First-principles data

SrCaCoN2 in C2/m
functional: Boltzmann equation in r²SCAN
remark: without scattering by spins
ratio of κ_L in the most conductive direction to that in the least conductive at room temperature (Boltzmann transport, r²SCAN): 1.93
minimum principal component of κ_ph(300 K) from the BTE at the r²SCAN level: 4.44 W/m-K
mean κ_lat at room temperature obtained by solving the phonon Boltzmann equation with r2SCAN force constants: 6.72 W/m-K

Sm5Pt2Te2 in Cmce
functional: Boltzmann equation in r²SCAN
remark: without scattering by electrons; metallic, and in good metals electrons carry most of the heat; the lattice part leaves out scattering by electrons, so may be too high
ratio of κ_L in the most conductive direction to that in the least conductive at room temperature (Boltzmann transport, r²SCAN): 1.10
minimum principal component of κ_ph(300 K) from the BTE at the r²SCAN level: 0.76 W/m-K
κ_l,avg at room temperature (r²SCAN): 0.80 W/m-K

HgCdTeSe in R3m
functional: Boltzmann equation in r²SCAN+rVV10
remark: without scattering by electrons
ratio of κ_L in the most conductive direction to that in the least conductive at room temperature (Boltzmann transport, r²SCAN): 1.46
minimum principal component of κ_ph(300 K) from the BTE at the r²SCAN level: 0.70 W/m-K
mean κ_lat at room temperature obtained by solving the phonon Boltzmann equation with r2SCAN force constants: 0.91 W/m-K

In2PbTe in I-42d
functional: Boltzmann equation in r²SCAN+rVV10
remark: without scattering by electrons; metallic, and in good metals electrons carry most of the heat; the lattice part leaves out scattering by electrons, so may be too high
ratio of κ_L in the most conductive direction to that in the least conductive at room temperature (Boltzmann transport, r²SCAN): 1.19
minimum principal component of κ_ph(300 K) from the BTE at the r²SCAN level: 1.05 W/m-K
isotropically averaged lattice contribution to the thermal conductivity at room temperature (vdW-corrected r2SCAN): 1.19 W/m-K